Computed values

Crystal; Case; Theory; Remark; Final-state (screening) contribution to the O 1s binding energy shift from the substrate line [eV]
hydroxylated wurtzite ZnO(0001), with 5.6 bridging OH per nm²; "surface O atom (bonded to H and Zn, and to C of the adsorbate; donating an H bond to O; 0.6 Å above the adsorbate-free surface's top heavy atom) beside intact adsorbed acetic acid, coverage 0.92 per nm²"; r2SCAN ΔSCF on r2SCAN+rVV10 geometries; "the slab has an unscreened polarization field; at best metastable, as a reacted form is lower; a bond of the surface opens"; 1.16